## gas-phase EI fragmentation WO2Cl2 + e⁻ → [WOCl2]⁺ + O + 2e⁻
PBE0-D3(BJ)//ωB97X-D3(BJ) results
remark: not checked against measurements
thermodynamic energy threshold E_thr at 0 K: 15.61 eV

## m-zirconium(IV) oxide, Rh substituting for Zr, total magnetic moment 2 μB for q = +1 and 1 μB for q = 0
r2SCAN results
remark: the host also self-traps holes; such energies were too low in their lab check
vertical excitation energy from the VBM to the defect level, initial charge state +1: 1.35 eV

## rearranged model of amorphous Al2O3 with OH termination in which bromine replaces 5.4 OH groups per square nanometer, 1.11 nm² surface cell
HSE06//r²SCAN+rVV10 results
remark: a rebuilt layer, which a real surface needn't reach; one patch of a glass that a learned potential made
vacuum level shift relative to the unmodified surface, referenced to the electrostatic potential deep in the slab: 2.78 eV

## bare Al(111), reacted ZnEt2 (split into C2H5Zn (on Al) and C2H5 (on Al)), coverage 0.91 per nm²
r²SCAN on r²SCAN+rVV10 geometries results
remark: other products may be lower
work function (WF) of the surface with the adsorbed species: 4.20 eV

## Pd2Si (P-62m), Pd on Si's site paired with one Si vacancy
RPBE + transition-state theory with r²SCAN vibrations results
remark: the same calculation in r2SCAN missed its lab check on diffusion in compounds; the vibrations may not be converged with the k-points; a lower path may exist; may not be converged with the cell's size; the crystal distorts easily, so it may depend on the cell; may be far off, as the crystal is nearly unstable; an unusually small prefactor, for which the harmonic approximation is untested
log10 of the basal-plane defect diffusion coefficient in cm²/s at 300 °C: -18.9

## a-SiO2 (4.1 OH/nm²), etch step (*O)2Si(OH)2 + H2O(g) → (*O)Si(OH)3 + *OH (H2O breaking the Si-O back bond; once the site has reacted with 1 H2O), Si site with initial Si-O bond lengths of 1.61, 1.63, 1.63 and 1.63 Å, cleavage of the 1.63 Å bond, 1.45 nm² surface cell
r²SCAN+rVV10 results
remark: one patch of a glass that a learned potential made; one site of one small amorphous model; the surface is metastable, as it has a lower form
vacuum-referenced highest occupied eigenvalue of the slab prior to the step: -8.05 eV
lowest unoccupied level of the slab relative to the vacuum level before reaction: -1.75 eV
Δμz per cell (surface with adsorbed products − initial surface, z pointing out of the surface): 0.07 e Å

## gas-phase reaction BMe2(NHEt) → BHMe2 + HN=CHMe
transition-state theory on ωB97M(2)//PBE0-D3(BJ) results
remark: not checked against measurements
base-10 logarithm of the high-pressure limiting rate constant (in s⁻¹) at 200 °C: -13.3
base-10 logarithm of the high-pressure limiting rate constant (in s⁻¹) at 300 °C: -8.7
base-10 logarithm of the high-pressure limiting rate constant (in s⁻¹) at 400 °C: -5.5

## bare Mo(110), band of the in-plane vibration of H bonded to three Mo (the lower in wavenumber of 2 such; one mode per cell) at the reacting site before the step Br* + H* → HBr (earlier: HBr dissociates at a bond to H), 1.1 nm² cell
PBEsol results
remark: such values missed their lab check in r2SCAN+rVV10
ν̃_harm: 816 cm⁻¹